Calculated properties

Compound, Symmetry, System, Theory, Result
AuPO4, C2/c, -, r2SCAN meta-GGA, unit-cell edge length a 7.729 Å; length of lattice vector c 7.728 Å; ρ 5.702 g/cm3; mean nearest-neighbour distance 1.618 Å; β (conventional cell) 97.74 degrees
CaPb2SnTe4, P2/m, uniaxial strain ε = -1.2% along [001], HSE06 hybrid DFT, unit-cell edge length a 7.952 Å; b 4.568 Å; length of lattice vector c 7.818 Å; ρ 6.721 g/cm3; mean nearest-neighbour distance 3.202 Å; smallest first-neighbour distance of lead 3.254 Å